DFT results

DFT-r2SCAN predicts that orthorhombic ZrMnSi (space group Pnma) has a stabilization energy of the lowest collinear or noncollinear state relative to the ferromagnet of 71 meV per magnetic atom.